First-principles data

MoZrSi2 [R-3m] / SCAN / volume 17.2 Å³ per atom
Co4FeMgO8 [I-4m2] / PBE+U / largest spin moment on one atom 3.690 μB